crystal & space group & case & theory & result & experiment \\
\hline
BaSrHfTiO$_{6}$ & Cm & -1% uniaxial strain along [001] & r²SCAN & calculated band gap 2.91 eV & - \\
Hf2ZrTiO8 & I-42m & -0.8% uniaxial strain along [100] & PBE & lattice constant c 10.54 Å; density 7.752 g/cm³; mean distance to the nearest neighbour 1.979 Å; shortest distance from Hf to its first shell of neighbours 2.042 Å; longest distance from Hf to its first shell of neighbours 2.049 Å; mean transverse strain 0.365 % & - \\
Nb$_{4}$TaVC$_{2}$N$_{4}$ & Cm & +2% uniaxial strain along [100], other dimensions held & PBEsol & density of states within about 0.4 eV of the Fermi level 0.486 states/eV per atom; energy relative to the unstrained cell 6.875 meV/atom; uniaxial stress, positive in tension 10.50 GPa & - \\
MgZn2S2Se & P3m1 & -3% biaxial strain in the (0001) plane & revPBE & volume 21.9 Å³/atom & - \\
rutile SnO$_{2}$ & P4$_{2}$/mnm & -1% biaxial strain in the (110) plane & LDA & lowest optical phonon at the zone centre (negative if imaginary) 63.31 cm⁻¹ & - \\
W$_{3}$Ta$_{3}$PtAg & Pmmm & - & rev-vdW-DF2 & density of states within about 0.2 eV of the Fermi level 0.813 states/eV per atom & - \\
WTiV$_{2}$O$_{8}$ & C2/m & - & LAK & magnetic moment 0.33 μB/atom & - \\
SnS & Pnma & +2% uniaxial strain along [001], other dimensions held & PBE & calculated band gap 0.69 eV & unstrained SnS (herzenbergite, Pnma): band gap = 1.1 eV (indirect) \\